We ran DFT (r2SCAN) on BaSrZr2O6 [Imm2] and found that its computed direct band gap is 4.091 eV. We ran HSE06+D3 on CS2 [Cmce] (at 0.5 gigapascals) and found that its computed direct band gap is 4.014 eV, its Hill shear modulus is 2.18 GPa, its Young's modulus (Voigt–Reuss–Hill average) is 5.89 GPa and its polycrystalline Poisson's ratio ν (Hill average) is 0.350. We ran DD-RSH-CAM on CsKNH5 [Cm] and found that its computed direct band gap is 6.040 eV. We ran GW (G₀W₀@HSE06) on Al6MoO12 [R-3] and found that its computed direct band gap is 4.696 eV. We ran hybrid DFT (HSE06) on CaSnS3 [Cmcm] (on the lattice of SrSnS3) and found that its computed direct band gap is 1.256 eV. Experiment gives CaSnS3 (orthorhombic, Pnma) a band gap of 1.72 eV (film). When COS [R3m] is calculated with r2SCAN+D3(BJ), the computed direct band gap is 5.251 eV. We ran hybrid DFT (HSE06) on CaSiF6 [R-3] (remark: doubtful: it relaxed to a cell whose proportions differ from the given one's by over 8%) and found that its computed direct band gap is 9.776 eV, its directionally averaged hole effective mass (harmonic mean) is 7.230 m_0 and its 50th-percentile optical transition energy is 20.15 eV. We ran PBEsol+D3 on C7H7FO4 [P-1] and found that its computed direct band gap is 2.847 eV. When PbAg2GeO4 [I222] is calculated with hybrid DFT (HSE06), the computed direct band gap is 2.567 eV and the directionally averaged hole effective mass (harmonic mean) is 0.875 m_0. We ran RS-DDH on MgCdZn4Te6 [P3m1] and found that its computed direct band gap is 1.859 eV. We ran DFT-PBEsol on Hg2Zn3S2Se3 [Imm2] (remark: doubtful: the gap is so narrow that the bands may be crossed or inverted) and found that its computed direct band gap is 0.105 eV. We ran HSE06+D3(BJ) on C10H2I2O2S2 [P21/c] and found that its computed direct band gap is 1.792 eV and its directionally averaged hole effective mass (harmonic mean) is 1.280 m_0. We ran MVS on KNa2YCl6 [R3] and found that its computed direct band gap is 6.308 eV. When In3Ga4P6As [R3m] is calculated with DFT-PBEsol, the computed direct band gap is 0.626 eV. When BeAs2 [C2/c] (at 16 GPa) is calculated with DFT (r2SCAN), the computed direct band gap is 0.583 eV. We ran rVV10 on C14H14Cl2N2OHg [P-1] (fixed C14H14Cl2N2OZn cell) and found that its computed direct band gap is 1.866 eV.